2H-WS2 in P6_3/mmc, no. 194, point defect Sn_S / DD-RSH-CAM / lowest thermodynamically stable charge state: -2 e
fluorinated monoclinic HfO2(-111), with 18.3 F per nm², ligand transfer F* + SOCl2 → Cl* + SOFCl, which hands Cl to a top Hf atom (originally bonded to 5 F and 3 O), 1.31 nm² cell / r2SCAN+rVV10 (remark: other bonds change too; the starting site has a lower form; the surface is metastable, as it has a lower form) / Bader charge of the reacting Hf atom in the activated complex: 2.73 e / Bader charge of the reacting F atom in the activated complex: -0.68 e / Bader charge of the reacting S atom in the activated complex: 1.98 e / Bader charge of the reacting Cl atom in the activated complex: -0.59 e
a-In–Ga–Zn–O with cation ratio In:Ga:Zn = 2:3:1, Ga atom (bonded to 4 O; 3.99 Å from the defect) at an O vacancy holding one H (charge +1; as H on metal; the missing O was bonded to 2 In, 1 Ga and 1 Zn; nearest metals Ga at 1.8 Å, In at 2.1 Å, Zn at 2.5 Å, In at 2.5 Å and In at 3.6 Å) / r2SCAN meta-GGA (remark: not checked against measurements; a learned potential made the glass; without the cell's charged background, about 0.2 eV higher per unit of positive charge; with the core hole its sign may differ) / initial-state Ga 1s binding energy relative to the average for gallium in the defect-free film: -0.27 eV / initial-state chemical shift of the Ga 1s XPS binding energy from the same atom's defect-free value: 0.05 eV
β-PtI2 / optB88-vdW//rev-vdW-DF2 (remark: not checked against measurements) / harmonic ΔG of formation from Pt(s) + I2(g) at 200 °C and 1 bar I2: -0.170 eV per atom / harmonic ΔG of formation from Pt(s) + I2(g) at 300 °C and 1 bar I2: -0.117 eV per atom / harmonic ΔG of formation from Pt(s) + I2(g) at 400 °C and 1 bar I2: -0.065 eV per atom